Formula; Symmetry; System; Theory; Remark; Result
Cr3Pd2; C2/m; -; DFT-r2SCAN; -; DOS at EF 0.60 per eV per atom
Ti6CrSn2; P-62m; -; r2SCAN + spin-orbit coupling; -; "orbital moment μL of Cr with magnetisation parallel to [210] -0.013 μB; μ_orb of Cr (spins ∥ b) -0.013 μB"
Ba2ZnSe3; Pnma; -; r2SCAN+rVV10 and r2SCAN; -; polaron-renormalized hole effective mass 1.5 m₀
ZrFe5B2; Immm; -; r2SCAN + spin-orbit coupling; -; "Zr orbital moment for magnetization along the a axis -0.020 μB; B orbital moment for magnetization along the a axis -0.003 μB; Zr orbital magnetic moment (spin quantization axis along c) -0.020 μB; B orbital magnetic moment (spin quantization axis along c) -0.003 μB"
MnScIrO6; P-31c; -; r2SCAN+U; -; universal anisotropy factor AU 0.61
phosphorus pentoxide; Fdd2; -; DFT-r2SCAN; -; "u_rms(P) along a at 298 K 0.078 Å; rms displacement of P along the b axis at 298 K 0.082 Å; 298 K rms displacement ⟨u_c²⟩^(1/2) of phosphorus atoms 0.100 Å; u_rms(O) along a at 298 K 0.110 Å; 298 K rms displacement ⟨u_c²⟩^(1/2) of oxygen atoms 0.117 Å"
Ca2YBiO6; R3; mobile holes (h⁺); HSE06 + spin-orbit coupling; The holes are so heavy that they may hop rather than move in bands, which the calculation assumes; "900 K Seebeck coefficient when doped to 1e+18 carriers per cubic centimeter 914 μV/K; 900 K Seebeck coefficient when doped to 1e+19 carriers per cubic centimeter 716 μV/K; 900 K Seebeck coefficient when doped to 1e+20 carriers per cubic centimeter 518 μV/K; 900 K Seebeck coefficient when doped to 1e+21 carriers per cubic centimeter 319 μV/K"
MgIn2Sn; P4/mmm; -; DFT-r2SCAN; -; energy above the ground-state hull 88 meV/atom